DFT results

We ran B2GP-PLYP-D3(BJ)//ωB97X-D3(BJ) on the gas-phase ion-pair formation e⁻ + TiF4(thf) → TiF3(thf)⁺ + F⁻ + e⁻ (thf: tetrahydrofuran) (remark: not checked against measurements) and found that its Eth (thermochemical, 0 K) is 8.64 eV. We ran B2GP-PLYP-D3(BJ)//ωB97X-D3(BJ) on the gas-phase electron-impact dissociative ionization e + NiF3 → NiF2⁺ + F + 2e (remark: not checked against measurements; an electronic state is unsure) and found that its Eth (thermochemical, 0 K) is 13.93 eV. We ran CCSD(T)//ωB97X-D3(BJ) on the gas-phase ion-pair formation e⁻ + CrF2 → CrF⁺ + F⁻ + e⁻ (remark: not checked against measurements) and found that its Eth (thermochemical, 0 K) is 9.93 eV. We ran B2GP-PLYP-D3(BJ)//ωB97X-D3(BJ) on the gas-phase dissociative ionization e⁻ + InH(NMe2)2 → In(NMe2)2⁺ + H + 2 e⁻ (remark: not checked against measurements; a ground state's spin is unsure) and found that its Eth (thermochemical, 0 K) is 9.18 eV. We ran ωB97M-V//ωB97X-D3(BJ) on the gas-phase dissociative electron attachment e⁻ + SiF4(NHMe2) → SiF3(NHMe2)⁻ (as loosely held pieces) + F (remark: not checked against measurements) and found that its Eth (thermochemical, 0 K) is 4.67 eV. We ran PBE0-D3(BJ)//ωB97X-D3(BJ) on ion-pair production in the gas phase (e + SiCl2(SH) → SiCl2⁺ + SH⁻ + e) (remark: not checked against measurements) and found that its Eth (thermochemical, 0 K) is 9.46 eV. We ran B2GP-PLYP-D3(BJ)//ωB97X-D3(BJ) on the gas-phase electron-impact dissociative ionization Co(SiCl3)(CO)2 + e⁻ → Co(SiCl3)(CO)⁺ (rearranged) + CO + 2e⁻ (remark: not checked against measurements; a ground state's spin is unsure; spin-contaminated) and found that its Eth (thermochemical, 0 K) is 8.63 eV. When the electron-induced heterolytic cleavage SiH2(NCO) → SiH(NCO)⁺ + H⁻ in the gas phase is calculated with ωB97M-V//ωB97X-D3(BJ) (remark: not checked against measurements), the Eth (thermochemical, 0 K) is 10.43 eV. We ran ωB97M-V//ωB97X-D3(BJ) on the gas-phase ion-pair formation e⁻ + MoCl5(NMe3) → MoCl4(NMe3)⁺ + Cl⁻ + e⁻ (remark: not checked against measurements) and found that its Eth (thermochemical, 0 K) is 6.13 eV. When the gas-phase electron-impact dissociative ionization e + IrF2Cl2 → IrFCl2⁺ + F + 2e is calculated with ωB97M-V//ωB97X-D3(BJ) (remark: not checked against measurements; a ground state's spin is unsure), the Eth (thermochemical, 0 K) is 13.19 eV. When gas-phase negative ion formation via e⁻ + SiH2ClBr → SiHClBr + H⁻ is calculated with CCSD(T)//ωB97X-D3(BJ) (remark: not checked against measurements), the Eth (thermochemical, 0 K) is 3.15 eV. We ran CCSD(T)//ωB97X-D3(BJ) on O⁺ fragment ion production via e⁻ + SnO(OH) → Sn(OH) + O⁺ + 2e⁻ in the gas phase (remark: not checked against measurements) and found that its Eth (thermochemical, 0 K) is 17.00 eV. When the gas-phase ion-pair formation e⁻ + Hf(NH2)(NMe2)3 → Hf(NH2)(NMe2)2⁺ + NMe2⁻ + e⁻ is calculated with PBE0-D3(BJ)//ωB97X-D3(BJ) (remark: not checked against measurements), the Eth (thermochemical, 0 K) is 8.93 eV. We ran ωB97M-V//ωB97X-D3(BJ) on the gas-phase dissociative electron attachment e⁻ + 2-C4F6 → CF3CCCF2 + F⁻ (parent molecule: hexafluoro-2-butyne) (remark: not checked against measurements) and found that its Eth (thermochemical, 0 K) is 1.57 eV. When the gas-phase dissociative ionization e⁻ + IrO2I2 → IrO2I⁺ + I + 2 e⁻ is calculated with CCSD(T)//ωB97X-D3(BJ) (remark: not checked against measurements; some of this molecule's thresholds have a large triples correction), the Eth (thermochemical, 0 K) is 9.97 eV. When the gas-phase ion-pair formation e⁻ + HCOOH → O2CH⁺ (rearranged) + H⁻ + e⁻ (parent molecule: formic acid) is calculated with r2SCAN-D4//ωB97X-D3(BJ) (remark: not checked against measurements), the Eth (thermochemical, 0 K) is 11.51 eV. When dissociative electron capture by gaseous YCl2(SH) to give YCl(SH)⁻ and atomic chlorine is calculated with ωB97M-V//ωB97X-D3(BJ) (remark: not checked against measurements), the Eth (thermochemical, 0 K) is 3.87 eV. When the gas-phase dissociative electron attachment e⁻ + SiH3SiH → SiH⁻ + SiH3 is calculated with r2SCAN-D4//ωB97X-D3(BJ) (remark: not checked against measurements), the Eth (thermochemical, 0 K) is 1.02 eV. We ran PBE0-D3(BJ)//ωB97X-D3(BJ) on the gas-phase dissociative electron attachment e⁻ + SiH2(tBu) → SiH(tBu)⁻ + H (remark: not checked against measurements) and found that its Eth (thermochemical, 0 K) is 1.94 eV. When dissociative electron capture by gaseous TiF4(CO) to give TiF3(CO)⁻ and atomic fluorine is calculated with r2SCAN-D4//ωB97X-D3(BJ) (remark: not checked against measurements), the Eth (thermochemical, 0 K) is 3.49 eV. When the gas-phase dissociative electron attachment e⁻ + TeH(NMe2) → TeH⁻ + NMe2 is calculated with CCSD(T)//ωB97X-D3(BJ) (remark: not checked against measurements), the Eth (thermochemical, 0 K) is -0.30 eV. We ran r2SCAN-D4//ωB97X-D3(BJ) on the gas-phase ion-pair formation e⁻ + Co(CO)(NO)(CNMe) → Co(NO)(CNMe)⁻ + CO⁺ + e⁻ (CNMe: methyl isocyanide) (remark: not checked against measurements) and found that its Eth (thermochemical, 0 K) is 14.66 eV. We ran B2GP-PLYP-D3(BJ)//ωB97X-D3(BJ) on the gas-phase dissociative ionization e⁻ + Ti(NCO)(OMe)3 → Ti(OMe)3 + NCO⁺ + 2 e⁻ (remark: not checked against measurements) and found that its Eth (thermochemical, 0 K) is 16.33 eV. We ran r2SCAN-D4//ωB97X-D3(BJ) on the gas-phase ion-pair formation e⁻ + Ga(C5Me5)Me → GaMe⁺ + C5Me5⁻ + e⁻ (remark: not checked against measurements) and found that its Eth (thermochemical, 0 K) is 7.71 eV. We ran CCSD(T)//ωB97X-D3(BJ) on the gas-phase dissociative ionization e⁻ + GeH2Et → GeHEt⁺ + H + 2 e⁻ (remark: not checked against measurements) and found that its Eth (thermochemical, 0 K) is 10.66 eV. We ran PBE0-D3(BJ)//ωB97X-D3(BJ) on the gas-phase dissociative electron attachment e⁻ + SnEt → Sn⁻ + C2H5 (remark: not checked against measurements) and found that its Eth (thermochemical, 0 K) is 0.75 eV. When the reaction SiCl(NH3)(g) + e⁻ → SiCl(g) + NH3⁺(g) + 2e⁻ is calculated with ωB97M-V//ωB97X-D3(BJ) (remark: not checked against measurements), the Eth (thermochemical, 0 K) is 10.95 eV. We ran r2SCAN-D4//ωB97X-D3(BJ) on dissociative electron capture by gaseous AlClI to give AlI⁻ and atomic chlorine (remark: not checked against measurements) and found that its Eth (thermochemical, 0 K) is 2.76 eV. When the gas-phase dissociative ionization e⁻ + AsMe2(NCO) → AsMe(NCO)⁺ + CH3 + 2 e⁻ is calculated with CCSD(T)//ωB97X-D3(BJ) (remark: not checked against measurements), the Eth (thermochemical, 0 K) is 10.67 eV. We ran CCSD(T)//ωB97X-D3(BJ) on O⁻ formation from gas-phase MgO by electron attachment with loss of atomic Mg (remark: not checked against measurements) and found that its Eth (thermochemical, 0 K) is 0.81 eV. When the gas-phase dissociative electron attachment e⁻ + RuO2 → RuO⁻ + O is calculated with ωB97M-V//ωB97X-D3(BJ) (remark: not checked against measurements), the Eth (thermochemical, 0 K) is 3.91 eV. We ran B2GP-PLYP-D3(BJ)//ωB97X-D3(BJ) on the gas-phase electron-impact dissociative ionization e + GaCl(OH) → Ga(OH)⁺ + Cl + 2e (remark: not checked against measurements) and found that its Eth (thermochemical, 0 K) is 11.69 eV.